Calculations on the reaction SiH2N(CH3)2* → N(CH3)2* + SiH2* on Co/Si-terminated CoSi(100) with rev-vdW-DF2 (remark: further bonds break past the saddle) yield a TS N···Si distance (bond cleavage) of 2.97 Å, a magnitude of the imaginary vibrational wavenumber at the saddle point, slab kept rigid of 182 1/cm, a Q_ads^TS (Bader, net) of -0.07 e and a ZPE correction to the forward barrier of -0.12 eV.